[PBEsol] In5GaAlP7 (R3m, no. 160), (0001)-plane biaxial strain: +2.4%, cell clamped out of plane: electron effective mass = 0.07 m0
[r2SCAN+D3(BJ)] C9H11ClN2O (P-1, no. 2), pressurized to 1.5 GPa (remark: doubtful: the cell may not be fully relaxed): electron effective mass = 4.85 m0